Formula	Space group	Case	Method	Remark	Result
Cl₅IIn₂Pb	P1	-	GGA-PBEsol	-	formation energy -1.01 eV/atom
KIrS2	R-3m	-	GGA-PBEsol	-	formation energy -0.48 eV/atom
Cd₆S₄SeTe	Cm	-	PET-OMAD-S (machine-learned potential)	-	bulk modulus 54 GPa
CuO₂SSi	Pmc2₁	at 4 GPa	r²SCAN+rVV10	-	lattice constant a 2.907 Å; lattice constant b 5.828 Å; lattice constant c 7.643 Å; density 3.993 g/cm³; mean distance to the nearest neighbour 1.799 Å
BaSiCl5F	I4mm	-	r²SCAN	doubtful: the cell and its end members may not have kept one structure	energy of mixing from BaSiF6 and BaSiCl6 in the Fm-3m structure -9.942 meV/atom
Ag₂AuPd₂Sn	P1	-	HSE	-	calculated band gap 0.00 eV
Li₂O₂Pt	Immm	-	GGA-PBEsol	-	lowest optical phonon at the zone centre (negative if imaginary) 149.4 cm⁻¹; mean lattice thermal conductivity at 300 K 11.80 W/(m K); mean lattice thermal conductivity at 300 K with a single isotope of each element 11.90 W/(m K)
Mg₃O₈Sb₂	R3̄m	-	GGA-PBEsol	-	bulk modulus 115 GPa
HfN₄V₄Zr₃	I4mm	-	MACE-MPA-0 (machine-learned potential)	-	elastic constant C44 112.1 GPa; Poisson's ratio (Hill average) 0.273; longitudinal speed of sound in a polycrystal 7.239 km/s; transverse speed of sound in a polycrystal 4.044 km/s; elastic Debye temperature 573.2 K
Pb3SnS2Se2	Cmmm	at 6 GPa	r²SCAN	-	volume 25.1 Å³/atom
HgPd₇	Fm3̄m	-	r²SCAN	-	density 12.65 g/cm³; mean distance to the nearest neighbour 2.799 Å; lattice constant a 7.917 Å; mean distance from the Hg site to its 12 nearest neighbours 2.799 Å
As₂K₂Pt	Cmcm	-	HSE	-	calculated smallest direct gap 1.154 eV
Al₄CuTi	P4/mmm	-	r²SCAN	-	calculated band gap 0.00 eV
CuHfZr₄	P4/mmm	-	GGA-PBEsol	-	phonon-limited resistivity at 300 K 73.7 μΩ cm
Ag₃As₂O₈Sc	C2/m	ε_[010] = +3%, uniaxial	GGA-PBEsol	-	volume 13.3 Å³/atom
Cr₂O₆Sr₃	I4/mmm	-	r²SCAN	-	volume 13.6 Å³/atom